DFT results

Within DFT-PBEsol, the InAl$_6$ (100) surface in C2/m (t$_{film}$ = 9.4 Å) is found to have an E$_{vac}$ − E$_F$ of 4.12 eV.

Within PBE+D3(BJ), the point defect $\mathrm{P_{O}}$ (site 1 of 3) in selenium dioxide (SeO$_2$) in Pmc2$_1$ (1 of 16 replaced) is found to have a total magnetization of the cell of 1 μ_B and a maximum local spin moment of 0.299 μ_B.

the H$_4$NF (10$\bar{1}$0) surface in P6$_3$mc (t$_{film}$ = 7.5 Å) was studied in HSEsol, where its theoretical bandgap energy equals 7.38 eV.

Within DFT (r2SCAN), the TiTaSi$_2$ (11$\bar{2}$0) surface in R$\bar{3}$m (t$_{film}$ = 5.4 Å) (remark: doubtful: it includes the strain energy of another functional's geometry) is found to have a surface energy σ of 1.98 J/m2.

Within DFT-PBEsol, the CuAu-type MgIn (110) surface (t$_{film}$ = 9.1 Å) is found to have a theoretical bandgap energy of 0.00 eV.

Within PBE+D3(BJ), WMo$_3$S$_3$Se$_5$ in P3m1 is found to have a cell parameter a of 3.226 angstrom and a unit-cell parameter c of 24.98 angstrom.

ordered Hf$_{0.75}$Zr$_{0.25}$O$_2$ in P1 was studied in revPBE, where its CBM effective mass equals 1.56 m_e.

Within DFT-PBEsol, the point defect $\mathrm{Zn_{Ge}}$ in ordered TiSi$_{0.5}$Ge$_{0.5}$ in P2/m (biaxially strained by +1.5% in the ordered crystal's own (001) plane, 1 out of 6) is found to have a cell parameter a of 2.866 angstrom, a unit cell dimension b of 3.828 angstrom, a unit-cell parameter c of 5.533 angstrom, a mean distance between the dopant and its 12 nearest neighbours of 2.777 angstrom and a relative change in volume per atom of -0.492 %.